Computed values

* Sn₂AgPd₉ (P4/mmm), cobalt dopant on a palladium site (site 2 of 4), substituted fraction x = 1/18: r2SCAN+rVV10 substitution energy 0.8 eV
* ZrS3 (P21/m), Lu substituting for Zr, 1 in 8: MGGAC net spin moment of the cell 1.004 μB, largest spin moment on one atom 0.096 μB
* MoAlN2 (P3m1), (11-20) surface, 7.5 Å film: r²SCAN density of states within about 0.2 eV of the Fermi level 0.153 states/eV per atom
* (110) RhIrGe₄ surface (I4₁/amd), d_slab = 6.2 Å: HSE06 work function 4.6 eV